Calculated properties

PBEsol run on cubic Cu (space group Fm-3m), cobalt as a solute on the (111) face, Co_Cu substitution in the A-step edge row, unreconstructed (557) vicinal with 12.4 Å wide terraces, 1 Co per 7.6 Å of step finished: Co magnetic moment = 1.6 μB
PBEsol run on Ru (space group P63/mmc), solute Co on the (0001) surface, unreconstructed, with the B step (close-packed, with a triangular microfacet), on the vicinal (01-19) surface with terraces 10.5 Å wide on average, between A and B steps in turn, one Co per 8.1 Å of step, with Co as an adatom on the terrace, in an hcp hollow finished: Co magnetic moment = 1.6 μB
RPBE on rescaled PBEsol geometries run on cubic Pt (space group Fm-3m), cobalt as a solute on the (111) face, unreconstructed stepped (332) surface, 12.8 Å wide terraces, close-packed B steps with triangular microfacets, decorated with one Co adatom every 8.3 Å along the edge finished: Co magnetic moment = 2.2 μB